Simulation summary

Compound & Space group & System & Functional & Remark & Result \\
\hline
tetragonal ZrInN2 & No. 129 & 2 + 2 superlattice & r2SCAN & - & formation energy -0.86 eV/atom \\
ScGa2AlN4 & P-42m & - & PBEsol & - & density 4.689 g/cm³; mean distance to the nearest neighbour 1.942 Å; lattice constant a 4.579 Å; lattice constant c 4.516 Å; mean distance from the Sc site to its 4 nearest neighbours 2.055 Å \\
rhombohedral NaTlO2 & No. 166 & - & WC & - & calculated band gap 0.66 eV \\
tetragonal SnPbTe2 & No. 123 & - & WC & doubtful: it includes the strain energy of another functional's geometry & energy of mixing from PbTe and SnTe in the Fm-3m structure 6.845 meV/atom \\
rhombohedral NaNCO & No. 160 & -2% biaxial strain in the (11-20) plane & PBEsol & - & calculated band gap 4.37 eV \\
tetragonal Al3SbAs2 & No. 119 & - & PBEsol+D3 & doubtful & mean electron effective mass 0.33 m_e \\
orthorhombic W2IrPt & No. 25 & - & SevenNet-l3i5 (machine-learned potential) & - & lowest optical phonon at the zone centre (negative if imaginary) 44.97 cm⁻¹ \\
tetragonal ordered Sn0.25Si0.75 & No. 115 & -0.8% uniaxial strain along [100] & PET-OMat-S (machine-learned potential) & - & volume 23.7 Å³/atom \\